Calculated properties

Within DFT (PBEsol), ordered CdTe0.75Se0.25 [#215] is found to have an average κ_L at room temperature of 4.511 W/m·K and an average κ_L at room temperature (isotopically pure) of 4.560 W/m·K. Within DFT (r2SCAN), LiO (dilithium peroxide) [#62] is found to have an average κ_L at room temperature of 7.504 W/m·K and an average κ_L at room temperature (isotopically pure) of 7.536 W/m·K. Within DFT (PBEsol), cubic strontium dichloride is found to have an average κ_L at room temperature of 2.853 W/m·K and an average κ_L at room temperature (isotopically pure) of 2.875 W/m·K. In the lab, it shows a thermal conductivity of 2.2074 W/(m K) (ceramic, 299.01 K, 99% dense, hot pressed with 3 vol% TiO2, corrected for radiation and TiO2, radial heat flow). Within DFT (r2SCAN), Mg3ZnO4 [Pmm2] is found to have an average κ_L at room temperature of 28.17 W/m·K and an average κ_L at room temperature (isotopically pure) of 29.13 W/m·K. In4AlPBi4 [#119] was studied in DFT (r2SCAN) (remark: doubtful; metallic, and in good metals electrons carry most of the heat; the lattice part leaves out scattering by electrons, so may be too high), where its average κ_L at room temperature equals 3.710 W/m·K, its 300 K lattice thermal conductivity (LTC) transverse to the c axis equals 4.389 W/m·K and its average κ_L at room temperature (isotopically pure) equals 3.712 W/m·K. Within PET-OMAD-S+D3(BJ) (machine-learned potential), ordered In0.25Al0.75As [#25] is found to have an average κ_L at room temperature of 15.96 W/m·K and an average κ_L at room temperature (isotopically pure) of 15.97 W/m·K. Within PET-MAD-S 1.6 (machine-learned potential), GaN [P42/mnm] (at 8 GPa) is found to have an average κ_L at room temperature of 135.3 W/m·K, a 300 K lattice thermal conductivity (LTC) transverse to the c axis of 120.7 W/m·K, a c-axis component of the lattice thermal conductivity tensor at room temperature of 164.6 W/m·K and an average κ_L at room temperature (isotopically pure) of 148.2 W/m·K. Experiment gives GaN (P63mc) a thermal conductivity of 2 W/(cm K), or 200 W/(m K) (single crystal, 1e+18 carriers per cm³, in the basal plane, 298 K, n-type, laser flash). Experiment gives GaN (P63mc) at ambient pressure a thermal conductivity of 2 W/(cm K) (approximate). Experiment gives GaN (wurtzite, P63mc) at ambient pressure a thermal conductivity of 225 W/(m K) (along c, low defect density, natural isotopes). MgZnS2 [P3m1] (+2% uniaxial strain along [1-100]) was studied in PET-MAD-S 1.6 (machine-learned potential), where its average κ_L at room temperature equals 17.32 W/m·K, its 300 K lattice thermal conductivity (LTC) transverse to the c axis equals 18.70 W/m·K, its c-axis component of the lattice thermal conductivity tensor at room temperature equals 14.55 W/m·K and its average κ_L at room temperature (isotopically pure) equals 18.12 W/m·K.